Calculated properties

Calculations on Ti4W2NbMoSi8 in Amm2 with DFT-PBE yield a density of states N(E) averaged over approximately EF ± 0.4 eV of 0.479 states/eV per atom and an E_mix (ref. Ti2WMoSi4 and Ti2WNbSi4, both Pmm2) of -0.785 meV per atom.
With DFT-PBE, we obtain for TaNbC2 in R-3m an a of 3.168 Å and a length of lattice vector c of 31.06 Å.
Calculations on a 2D sheet of rhombohedral RuFeBr6 in R3 (1-layer) with rev-vdW-DF2 (remark: doubtful) yield a cleavage energy of 0.27 J m-2.
Calculations on monoclinic LiSbSe2(010) surface in Cm (11.4 Å thin film) with RPBE (remark: doubtful: it includes the strain energy of another functional's geometry) yield an E_surf of 0.05 J m-2.
With Stillinger-Weber (force field), we obtain for monoclinic ordered ZnS0.6Te0.4 in C2 (remark: without LO-TO splitting) a highest phonon wavenumber at q = 0 (without LO–TO splitting) of 439 cm-1.
With DFT-r2SCAN, we obtain for a 2D sheet of Mo3SeS2Te3 (remark: doubtful) a CBM depth below vacuum of 4.13 eV.
Calculations on trigonal SnSi2CGe2 in P3m1 (-2% biaxial strain in the (0001) plane, indexed on the ordered cell) with DFT-PBEsol yield an a of 3.716 Å and a length of lattice vector c of 9.398 Å.
With DFT-r2SCAN, we obtain for a neutral P-on-Al antisite in InAlAsP in P3m1 (36-atom cell, from the pure elements) a ΔEf of 3.02 eV.
Calculations on triclinic Zn3Hg3S4Se2 in P1 with Stillinger-Weber (force field) yield a bulk modulus of 75 GPa.
With DFT-PBE, we obtain for tetragonal BaSrZr2O6 in I-42m (remark: doubtful) a heat of formation of -3.31 eV per atom.
Calculations on Bi-I(11-20) surface (6.8 Å thin film) with DFT-PBEsol yield an E_surf of 0.48 J m-2. Measurements on Bi (phase not stated) find a mean surface energy of 0.55 J/m² (523 K, approximate value).
With r2SCAN+rVV10, we obtain for a 2D sheet of 2H graphite (C) (layer count 2) a frequency of the lowest Γ-point optical mode (negative values denote imaginary frequencies) of 30.60 cm-1.
Calculations on Nb on the Ti site (site 1 of 2) in orthorhombic HfZrTi2Se8 in Pmm2 (1 in every 4 substituted) with DFT-PBEsol yield an energy of substitution of 1.15 eV.
Calculations on rhombohedral CaCdF4 in R-3m with HSE06@PBE yield a calculated energy gap of 6.52 eV.
Calculations on tetragonal CuO(101) surface in P4_2/mmc (5.0 Å thin film) with DFT-PBEsol yield a work function Φ of 5.66 eV. When CuO (tenorite, C2/c) is measured, the work function is 5.3 eV.
With DFT-r2SCAN, we obtain for orthorhombic In3P2As(010) surface in Imm2 (6.3 Å thin film) a ⟨dNN⟩ of 2.556 Å, a film thickness measured between the outermost atomic centers of 4.652 Å and a minimum nearest-neighbour distance of 2.524 Å.